C₁₂H₁₆CdN₂O₈ (C2/m, no. 12) | PBEsol+D3 | effective mass of electrons: 2.30 m₀